Calculated properties

clean copper (111) surface, reaction AlHMe2 → AlMe2* + H* (AlHMe2 = hydridodimethylaluminium) at a full inhibitor layer of butanethiol (bound by BuSH → C4H9S* + ½ H2; 6.1 per nm²), 1.48 nm² supercell by optB88-vdW//r2SCAN+rVV10 (remark: not checked against measurements; the top may be a constrained point on the way into the layer) → apparent barrier (transition state vs. separated reactants) 1.91 eV
(0001) face of ruthenium with atomic oxygen adsorbed in one of every four hcp hollows (2×2 periodicity), reaction HfCl4 → HfCl3* + Cl* at a full inhibitor layer of aniline (bound by aniline → C6H6N* + ½ H2; 4.0 per nm²), less one molecule per cell,, 1.76 nm² supercell by optB88-vdW//r2SCAN+rVV10 (remark: not checked against measurements; from a constrained structure, not a true saddle) → apparent barrier (transition state vs. separated reactants) -1.86 eV, ΔE‡ (from the adsorbed state) 0.19 eV, ΔE_TS, inhibited minus uninhibited surface, each at its best site 0.04 eV
clean tungsten (110) surface, reaction HfCp2Cl2 → Hf(C5H5)2Cl* + Cl* (HfCp2Cl2 = dichlorobis(cyclopentadienyl)hafnium) at a full inhibitor layer of butanethiol (bound by BuSH → C4H9S* + ½ H2; 6.1 per nm²), 1.48 nm² supercell by rev-vdW-DF2//r2SCAN+rVV10 (remark: not checked against measurements; a structure isn't fully relaxed; a surface atom is drawn up, over an unknown barrier; from a constrained structure, not a true saddle; its electronic state is in doubt) → apparent barrier (transition state vs. separated reactants) 7.45 eV, ΔE‡ (from the adsorbed state) 7.79 eV
amorphous HfO2 with 6.7 OH per nm², reaction HfCl4 → HfCl3* + Cl* at a full inhibitor layer of HCOOH (bound by HCOOH + OH* → CHO2* + H2O; 6.7 per nm²), 1.19 nm² cell by HSE06-D3(BJ)//r2SCAN+rVV10 (remark: not checked against measurements; from a constrained structure, not a true saddle; one patch of a glass that a learned potential made; other bonds change too) → apparent barrier (transition state vs. separated reactants) 0.54 eV, ΔE‡ (from the adsorbed state) 1.88 eV, ΔE_TS, inhibited minus uninhibited surface, each at its best site 2.91 eV